First-principles data

[PET-MAD-S 1.6+D3(BJ) (machine-learned potential)] Mg3Zn2S5 in I4/mmm, neutral S vacancy (next to 4 Mg and 2 Zn), 50-atom supercell, elemental reference states: defect formation energy = 3.24 eV
[optB88-vdW] CoNiGe4 in R-3m, neutral Ge antisite on the Co site, 24-atom supercell, elemental reference states (remark: doubtful: it includes the strain energy of another functional's geometry): defect formation energy = 2.76 eV
[DFT (PBEsol)] InAl2N3 in P3m1, neutral In vacancy (site 2 of 2), 36-atom supercell, elemental reference states: defect formation energy = 5.33 eV
[DFT (PBE)] TiSiC2 in P3m1, neutral Si vacancy, 36-atom supercell, elemental reference states: defect formation energy = 6.99 eV
[PET-OMat-S (machine-learned potential)] Rb2SnBr3Cl3 in Fmm2, neutral Sn vacancy, 36-atom supercell, elemental reference states: defect formation energy = 5.02 eV
[DFT-LDA] hexagonal GeSb4Te7, neutral Ge antisite on the Te site (site 4 of 4), 36-atom supercell, elemental reference states: defect formation energy = 1.47 eV
[DFT (PBEsol)] rock-salt VC, neutral N interstitial, 32-site supercell, μ_V at the V-rich limit: defect formation energy = 4.19 eV
[optB88-vdW] In6PtGe2O9 in Fm-3m, neutral O vacancy (14-fold site), 36-atom cell, from the pure elements (remark: doubtful: it includes the strain energy of another functional's geometry): defect formation energy = 4.28 eV
[MACE-MPA-0 (machine-learned potential)] GaS, neutral Ga vacancy in a sheet, 36-site supercell, μ_Ga at the Ga-rich limit: defect formation energy = 2.74 eV
[DFT-LDA] GeSi7 in R3, neutral Ge interstitial, 32-atom cell, Si-rich (remark: doubtful: it includes the strain energy of another functional's geometry): defect formation energy = 1.18 eV
[MS2] TaWMo2N4 in P2/m, neutral Ta vacancy, 32-atom supercell, elemental reference states (remark: doubtful: it includes the strain energy of another functional's geometry): defect formation energy = 1.80 eV
[DFT (PBE)] ScIn3N4 in Pm-3m, neutral Sc interstitial, 32-atom cell, from the pure elements (remark: doubtful: it includes the strain energy of another functional's geometry): defect formation energy = 6.18 eV